First-principles data

formula	system	method	remark	reaction energy ΔE for taking up the ligand [eV]
6-coordinate surface site on α-AlF3(01-12)	reaction Al(OiPr)2* + F* + iPrOH(g) → Al(OiPr)3* + HF(g) at a top Al atom (originally bonded to 6 F), 1.92 nm² cell	r2SCAN+rVV10	not checked against measurements; a state may be metastable	1.22
sixfold-coordinated site on GaF3(01-12)	reaction Ga(NMe2)2* + F* + HNMe2(g) → Ga(NMe2)3* + HF(g) at a top Ga atom (originally bonded to 6 F), 2.01 nm² cell	RPBE//r2SCAN+rVV10	not checked against measurements; a state may be metastable	0.37
fluorinated monoclinic HfO2(-111), with 18.3 F per nm²	reaction HfCl3* + F* + HCl(g) → HfCl4* + HF(g) at a top Hf atom (originally bonded to 6 F; already out on the surface, 6.3 Å from its lattice site), in a rebuilt form of the surface, 1.31 nm² cell	r2SCAN+rVV10	not checked against measurements; a state may be metastable; includes a rearrangement of the surface; the surface has many rebuilt forms, and lower ones may exist; the surface is metastable, as it has a lower form	0.47
5-fold site on the ScF3(100) surface	reaction Sc(N2H4)* + N2H4(g) → Sc(N2H4)2* at a top Sc atom (originally bonded to 5 F), 1.62 nm² cell	HSE06-D3(BJ)//r2SCAN+rVV10	not checked against measurements; a state may be metastable; includes a rearrangement of the surface	-0.91
(111) surface of CaF2	reaction Ca(NMe2)* + F* + HNMe2(g) → Ca(NMe2)2* + HF(g) at a top Ca atom (originally bonded to 7 F), 1.52 nm² cell	ωB97M-V//r2SCAN+rVV10	not checked against measurements; a state may be metastable	2.18
fluorinated (111) surface of cubic bixbyite In2O3, 3.4 F atoms/nm²	reaction In(OiPr)2* + F* + iPrOH(g) → In(OiPr)3* + HF(g) at a top In atom (originally bonded to 3 O and 3 F), 1.78 nm² cell	HSE06-D3(BJ)//r2SCAN+rVV10	not checked against measurements; a state may be metastable	0.11
fluorinated alpha-Al2O3(0001), 15.3 F/nm²	reaction Al(NH2)* + F* + NH3(g) → Al(NH2)2* + HF(g) at a top Al atom (originally bonded to 3 O and 3 F), 1.37 nm² cell	ωB97M-V//r2SCAN+rVV10	not checked against measurements; a state may be metastable	0.88
(-111) surface of HfF4	reaction Hf(acac)3* + F* + Hacac(g) → Hf(acac)4* + HF(g) at a top Hf atom (originally bonded to 6 F), 1.78 nm² cell	ωB97M-V//r2SCAN+rVV10	not checked against measurements; a state may be metastable; crowded by its periodic images	0.12
β-ZrF4(100) with one added ZrF4 unit	reaction Zr* + CO(g) → Zr(CO)* at the added Zr atom (originally bonded to 6 F), 1.54 nm² cell	RPBE//r2SCAN+rVV10	not checked against measurements	-0.13
β-PbF2(111)	reaction Pb* + F* + HNMe2(g) → Pb(NMe2)* + HF(g) at a top Pb atom (originally bonded to 7 F), 1.35 nm² cell	HSE06-D3(BJ)//r2SCAN+rVV10	not checked against measurements; may include a rearrangement of the surface	1.51
MnCl2(10-14)	reaction Mn* + N2H4(g) → Mn(N2H4)* at a top Mn atom (originally bonded to 5 Cl), 1.58 nm² cell	ωB97M-V//r2SCAN+rVV10	not checked against measurements	-1.12
clean Y2O3(111), bixbyite (D5_3) structure	reaction Y* + CH3SH(g) → Y(SCH3)* + H* (on O) at a top Y atom (originally bonded to 5 O), 1.94 nm² cell	HSE06-D3(BJ)//r2SCAN+rVV10	not checked against measurements; a state may be metastable	-2.16